At the PBEsol+D3 level, a 2D sheet of monoclinic InSbSe in #6 (2L) (remark: doubtful) shows an ionization energy of 4.71 eV. At the SevenNet-0 (machine-learned potential) level, monoclinic Ba3AuAg3 in #12 shows a bulk modulus of 26 GPa. At the TM level, V_{Pt}^× (site 3 of 3) in tetragonal ordered YPt2In0.5Ga1.5 in #115 (pure-element reservoirs, 30-atom supercell) (remark: doubtful: it includes the strain energy of another functional's geometry) shows a formation energy of 1.71 eV. At the GW (G0W0@r2SCAN) level, a slab model of the (100) surface of BeCN2 (thickness t ≈ 9 Å (ordered-cell indices)) shows a theoretical band gap of 6.85 eV. According to DFT (PBEsol), LaLuGa2O6 in R32 (remark: doubtful) has a hole mass (harmonic mean over directions) of 1.702 m_e. According to DFT (PBEsol), the (110) surface plane of Heusler UNi2In (t_film = 4.5 Å) has a work function of 3.22 eV. At the BEEF-vdW level, the (11-20) surface plane of trigonal BaSbAsO6 in #149 (t_film = 10.3 Å) (remark: doubtful: it includes the strain energy of another functional's geometry) shows a surface energy of 0.80 J/m2. At the rVV10 level, V_{Pt}^× in trigonal SnPtSe4 in #164 (pure-element reservoirs, 48-atom supercell) shows a formation energy of 2.93 eV. At the rev-vdW-DF2 level, monoclinic TaSn3Te5SSe2 in #6 shows a volume of 28.9 Å³/atom. According to HSE06 hybrid DFT, hexagonal La2RhPtP2 in #187 (remark: doubtful: it includes the strain energy of another functional's geometry) has a formation energy of -1.53 eV/atom. At the HSE12s level, V_{Ga}^× (4-fold site) in tetragonal Ca2Pd4Ga3Sn in #115 (30-atom supercell) shows a density of states within about 0.4 eV of the Fermi level of 0.403 states/eV per atom. At the DFT (PBEsol) level, monoclinic NiCu4Al2 in #8 (remark: without LO-TO splitting) shows a highest zone-center phonon frequency of 391 cm-1. According to DFT-LDA, a 2D sheet of hexagonal ZrSe2 (zirconium diselenide) in #186 (2L) has a cleavage energy of 0.20 J/m2. At the DFT (PBEsol) level, the (11-20) surface of La4InGa3 in R-3m (8.0 Å film) (remark: doubtful: the cell's symmetry or starting geometry may have kept it from a lower structure) shows a surface energy of 0.97 J/m2. At the r2SCAN meta-GGA level, the (100) surface plane of tetragonal LaAgOSe in #129 (t_film = 8.2 Å) shows an ionization energy of 3.79 eV. According to HSE06 hybrid DFT, tetragonal BaPt2Zn2 in #139 (remark: doubtful: it includes the strain energy of another functional's geometry) has a formation energy of -0.71 eV/atom. At the r2SCAN+D4 level, the (100) surface plane of tetragonal NaBeP in #129 (t_film = 7.5 Å) shows an electron affinity of 2.11 eV. At the DFT (PBEsol) level, Fe_{Co} in tetragonal Sc3CoPd2 in #123 (site fraction 1/4) (remark: doubtful) shows a net spin moment of the cell of 0.000 μB, a largest spin moment on one atom of 0.000 μB and a spin polarisation near the Fermi level of 2.43 %. According to HSE06 hybrid DFT, orthorhombic BaAg2HfSe4 in #23 has a theoretical band gap of 1.67 eV. According to HSE06 hybrid DFT, V_{Te}^× in tetragonal Cu3SiTe4 in #121 (pure-element reservoirs, 32-atom supercell) (remark: doubtful: it includes the strain energy of another functional's geometry) has a formation energy of 1.89 eV. At the HSEsol level, the (100) surface plane of tetragonal Zr4NiGe in #97 (t_film = 9.7 Å) shows a work function of 2.98 eV. At the r2SCAN+SOC level, V_{Ru}^× in a sheet of RuS (ruthenium monosulfide) (36-atom supercell) shows a work function of 4.77 eV. According to MACE-MPA-0 (machine-learned potential), Sc8SeS5 in Immm has a shear modulus (Hill average) of 45.73 GPa, a Young's modulus (Hill average) of 115.1 GPa, a highest zone-centre vibration of the computed cell of 327.2 cm⁻¹, an energy of mixing from Sc4S3 and Sc4Se3 in the Cmmm structure of 0.718 meV/atom, a Poisson's ratio (Hill average) of 0.259 and a longitudinal speed of sound in a polycrystal of 6.196 km/s. At the r2SCAN meta-GGA level, a slab model of the (110) surface of Pd2AuBi (thickness ~9 Å, Ag replacing the outermost Au atoms) shows a work function of 4.46 eV. At the r2SCAN meta-GGA level, orthorhombic Sc3Te4 in #65 shows a density of states within about 0.4 eV of the Fermi level of 0.415 states/eV per atom. According to DFT-LDA, a neutral Ni vacancy in Sc2Ni3Si in P63/mmc (36-atom cell) has a density of states within about 0.4 eV of the Fermi level of 0.658 states/eV per atom. According to rVV10, a 2D sheet of rhombohedral Ti3VTe8 in #166 (1L) has a cleavage energy of 0.42 J/m2. At the SevenNet-l3i5 (machine-learned potential) level, V_{Ge}^× in monoclinic SnHfGe2O7 in #5 (pure-element reservoirs, 33-atom supercell) shows a formation energy of 3.28 eV. At the r2SCAN meta-GGA level, a neutral C vacancy (site 4 of 5) in Ta3TiVC5 in R3m (40-atom cell) (remark: doubtful: the cells may differ in a second way, such as a distortion that only some of them made, so their differences needn't come from the stated change) shows a density of states within about 0.4 eV of the Fermi level of 0.348 states/eV per atom. At the DFT-LDA level, the (11-20) surface plane of trigonal ordered K1.5Na1.5Bi in #156 (t_film = 14.1 Å) shows an ionization energy of 2.90 eV. At the r2SCAN+D3(BJ)-ATM level, the (010) surface plane of orthorhombic Cu3SbTe4 in #31 (t_film = 14.6 Å) shows a surface energy of 0.37 J/m2. At the r2SCAN+D4 level, the (001) surface plane of orthorhombic AgInBi in #71 (t_film = 11.7 Å) (remark: doubtful) shows a density of states within about 0.2 eV of the Fermi level of 0.556 states/eV per atom.